Task: estimate the DFT-r2SCAN result for Sc2CoGeSi (C2/m).
Answer: bulk modulus 116 GPa

Q: What does DFT-r2SCAN give for MnGe₂Se₄ (Pnma, #62)?
A: The bulk modulus is 30 GPa.

Q: What does r2SCAN+U give for SrBiFeTiO6 (P21)?
A: The bulk modulus is 125 GPa.

Q: What does r2SCAN+rVV10 give for Ca₂CdP₂ (Cmc2₁, #36)?
A: The bulk modulus is 54 GPa.

Task: estimate the r2SCAN+U result for LaBi3Ni4O12 (P1).
Answer: bulk modulus 136 GPa

Task: estimate the r2SCAN+rVV10 result for La₂ZrO₅ (Pnma, #62).
Answer: bulk modulus 122 GPa

Q: What does r2SCAN+rVV10 give for ordered In₀.₅Ga₀.₅AlO₃ (C2/c, #15)?
A: The bulk modulus is 127 GPa.

Task: estimate the DFT-r2SCAN result for Cu₂SnSe₂S (Cc, #9).
Answer: bulk modulus 66 GPa

Task: estimate the r2SCAN+rVV10 result for ordered In₀.₇₅Al₀.₂₅P (P4̄3m, #215).
Answer: bulk modulus 76 GPa

Task: estimate the r2SCAN+rVV10 result for In₄Se₃S₂ (P3m1, #156).
Answer: bulk modulus 32 GPa

Q: What does DFT-r2SCAN give for GaOsO₄ (I4₁md, #109)?
A: The bulk modulus is 242 GPa.

Q: What does r2SCAN+D4 give for Ti₂SbTe₂ (R3̄m, #166)?
A: The bulk modulus is 38 GPa.

Task: estimate the DFT-r2SCAN result for Fe5Zn3 (R-3m).
Answer: bulk modulus 147 GPa

Task: estimate the r2SCAN+rVV10 result for Lu₂Ir (Pnma, #62).
Answer: bulk modulus 91 GPa

Q: What does r2SCAN+rVV10 give for Ag2CdSiTeSe3 (Cm)?
A: The bulk modulus is 48 GPa.

Task: estimate the r2SCAN+rVV10 result for MoCd₇Sn₈Sb₈As₈ (P1, #1).
Answer: bulk modulus 51 GPa

Task: estimate the DFT-r2SCAN result for Cu7Al3 (C2/m).
Answer: bulk modulus 148 GPa

Q: What does DFT-r2SCAN give for Mg₄SiS₆ (Cc, #9)?
A: The bulk modulus is 41 GPa.

Task: estimate the r2SCAN+rVV10 result for U₂Tc (Cmmm, #65).
Answer: bulk modulus 158 GPa

Task: estimate the DFT-r2SCAN result for Y₂CTe (R3̄m, #166).
Answer: bulk modulus 91 GPa

Task: estimate the r2SCAN+rVV10 result for InS (R3̄m, #166).
Answer: bulk modulus 32 GPa

Task: estimate the DFT-r2SCAN result for Y₅Pd₂Cd (I4/mcm, #140).
Answer: bulk modulus 60 GPa

Task: estimate the r2SCAN+rVV10 result for Nd₅AlTe₄ (I4/m, #87).
Answer: bulk modulus 60 GPa

Q: What does r2SCAN+U give for Co(HCO₂)₂·2H₂O (P2₁/c, #14)?
A: The bulk modulus is 31 GPa.